1. β-Si3N4, N vacancy, N site type: 3 × Si at mean 1.74 Å, spin polarization 1 μB at q = 0 and 0 μB at q = -1, metastable minimum used for q = 0: HISS (remark: such barriers missed their lab check, and real ones can be far lower) Marcus barrier for conduction-band electron capture by the 0 charge state 0.87 eV, classical hole-capture energy barrier from the crossing of the configuration-coordinate curves, initial charge -1 1.80 eV, Eb (Marcus), hole capture, q = -1 1.40 eV